{"formula": "rhombohedral Pb5Se4Te", "sg": "R3m, rhombohedral", "xc": "AM05", "hole mass (harmonic mean over directions) [m_e]": 0.579}
{"formula": "Ag3In2GaS6", "sg": "C2/m", "xc": "r2SCAN", "remark": "doubtful", "hole mass (harmonic mean over directions) [m_e]": 0.748}
{"formula": "monoclinic SrCaS4", "sg": "P2/c, monoclinic", "xc": "r2SCAN", "hole mass (harmonic mean over directions) [m_e]": 0.641}
{"formula": "Cu2CdSiSTeSe2", "sg": "Cm", "xc": "optB86b-vdW", "remark": "doubtful", "hole mass (harmonic mean over directions) [m_e]": 0.231}
{"formula": "HgZnSe2", "sg": "Pmc21", "xc": "MN15-L", "hole mass (harmonic mean over directions) [m_e]": 0.189}
{"formula": "rhombohedral KY2NbO6", "sg": "R3, rhombohedral", "xc": "r2SCAN", "remark": "doubtful", "hole mass (harmonic mean over directions) [m_e]": 2.629}
{"formula": "rhombohedral Ag2HfCl6", "sg": "R-3, rhombohedral", "xc": "AM05", "remark": "doubtful", "hole mass (harmonic mean over directions) [m_e]": 2.176}
{"formula": "tetragonal SnBiO2Cl", "sg": "I4mm, tetragonal", "xc": "rev-vdW-DF2", "remark": "doubtful", "hole mass (harmonic mean over directions) [m_e]": 2.664}